Crystal, Symmetry, System, Method, Electron affinity χ [eV]
B2NP, R3m, "(11-20) surface, 5.8 Å film", rSCAN, 4.2